At the DFT-r2SCAN level, Fe2CoPt4Cu intermetallic (P4mm) shows a net moment of 1.22 μB per atom. According to DFT-r2SCAN, the strontium tin oxide Sr3SnO4 (Pmn21) has a net moment of 0.00 μB per atom. According to DFT-r2SCAN, the Lu7Y8RuO16(O2)8 (010) surface (Cm) has a surface energy of 1.39 J/m². According to RPBE, the Pd5SbSe (001) surface (P4/mmm) has an adsorption energy of O by RPBE of 2.535 eV, an adsorption energy of OOH by RPBE of 4.35 eV and an adsorption energy of O less that of OOH by RPBE of -1.82 eV. At the DFT-PBEsol level, the (121) surface of Mo4N3 (Imm2) shows a surface energy of 2.66 J/m². At the DFT-r2SCAN level, the (011) surface of indium gallium oxide InGaO2 (Pbca) shows a surface energy of 0.34 J/m². At the DFT-r2SCAN level, the (10-13) surface of lithium nickel antimonide LiNiSb2 (P-3m1) (spin polarisation off) shows a work function of 3.84 eV. At the DFT-HSE06 level, Sr3SiO5 (P4/ncc) shows a theoretical least direct gap of 5.51 eV, a theoretical band gap with spin-orbit coupling of 5.49 eV, a density of 4.63 g/cm³ and an energy above competing phases of 6 meV/atom. At the DFT-r2SCAN level, the (111) surface of bismuth tantalum oxide BiTaO4 (Pnna) shows a surface energy of 0.93 J/m². At the DFT-r2SCAN level, the (110) surface of tungsten technetium silicide WTc2Si (Fm-3m) shows a work function of 4.66 eV. At the DFT-r2SCAN level, Ag3In(PO4)2 (C2/m) shows a density of 5.90 g/cm³, an energy above competing phases of 5 meV/atom and a cohesive energy of 4.56 eV/atom. According to DFT-r2SCAN, the GdFeO3-type YVO3 (121) surface (remark: with the H2O split) has an adsorption energy of H2O on a metal or metalloid ion of -1.85 eV and an adsorption energy of CO on a metal or metalloid ion less that of H2O of 0.82 eV. At the band alignment (HSE06, as a correction to r²SCAN+U+rVV10) level, the 2H-BaNiO3 (10-10) surface (P63/mmc) shows a barrier for electrons from InP by HSE06 at the most stable face of 2.18 eV and a barrier for holes from InP by HSE06 at the most stable face of -0.35 eV. According to DFT-r2SCAN, the (10-17) surface of Hf2Nb2C3 (R-3m) has a surface energy of 2.08 J/m². At the the study of adsorption in HSE06+D4 (starting from r²SCAN's structures) level, the (0001) surface of yttrium indium nitride Y9In3N2 (P-3m1) shows an adsorption energy of H by HSE06+D4 of -1.46 eV, an adsorption energy of N by HSE06+D4 of -3.08 eV and an adsorption energy of H less that of N by HSE06+D4 of 1.62 eV. At the DFT-HSE06 level, half-Heusler TiNiSn shows a theoretical least direct gap of 1.59 eV and a theoretical band gap with spin-orbit coupling of 0.60 eV.